DFT results

formula  symmetry  method  result
Ba3BiFeTi3O12  R3m  PBEsol+U  least principal strain coefficient in a field along the polar axis 4.3 pC/N; largest coupling of a shear thickness vibration 32.7 %; largest transverse coefficient e31,f of a clamped film 3.31 C/m²; largest harvesting figure e31,f²/ε 21.9 GPa
Zn₃SiO₅  P2₁  r²SCAN  least principal strain coefficient in a field along the polar axis -5.9 pC/N; largest coupling of a shear thickness vibration 11.3 %; largest transverse coefficient e31,f of a clamped film 0.85 C/m²; largest harvesting figure e31,f²/ε 10.9 GPa
MoBa₂O₅  P4mm  r²SCAN  least principal strain coefficient in a field along the polar axis 4.7 pC/N; largest piezoelectric shear coefficient 55.6 pC/N; largest coupling of a shear thickness vibration 21.4 %
ScAl16N17  Cmc21  r²SCAN  least principal strain coefficient in a field along the polar axis -2.8 pC/N; largest coupling of a shear thickness vibration 8.3 %; largest transverse coefficient e31,f of a clamped film 1.23 C/m²; largest harvesting figure e31,f²/ε 15.6 GPa; sensing figure of a clamped film 12.7 GV/m
LiSrPO4  P31c  r²SCAN  least principal strain coefficient in a field along the polar axis 0.0 pC/N; largest coupling of a shear thickness vibration 2.0 %; largest transverse coefficient e31,f of a clamped film 0.29 C/m²; largest harvesting figure e31,f²/ε 1.3 GPa
KBa4Be4V2O6(BO3)4ICl2  P42nm  GGA-PBEsol  least principal strain coefficient in a field along the polar axis -1.2 pC/N; largest coupling of a shear thickness vibration 3.5 %; largest transverse coefficient e31,f of a clamped film 0.29 C/m²; largest harvesting figure e31,f²/ε 1.0 GPa
NaSnBr3  R3c  r2SCAN+rVV10  least principal strain coefficient in a field along the polar axis 18.2 pC/N; largest coupling of a shear thickness vibration 47.7 %
rhombohedral BaTiO3  R3m  GGA-PBEsol  least principal strain coefficient in a field along the polar axis 6.3 pC/N; largest coupling of a shear thickness vibration 74.4 %; largest transverse coefficient e31,f of a clamped film 12.06 C/m²; largest harvesting figure e31,f²/ε 95.2 GPa
BeCsB₃O₆  Pna2₁  r²SCAN  least principal strain coefficient in a field along the polar axis -9.9 pC/N; largest coupling of a shear thickness vibration 2.5 %; largest transverse coefficient e31,f of a clamped film 0.36 C/m²; largest harvesting figure e31,f²/ε 3.1 GPa
rhombohedral NbKO₃  R3m  r²SCAN  least principal strain coefficient in a field along the polar axis 5.3 pC/N; largest coupling of a shear thickness vibration 89.7 %; sensing figure of a clamped film 9.2 GV/m
Na2Sn2Br3Cl3  R3  r2SCAN+rVV10  least principal strain coefficient in a field along the polar axis 21.3 pC/N; largest coupling of a shear thickness vibration 42.0 %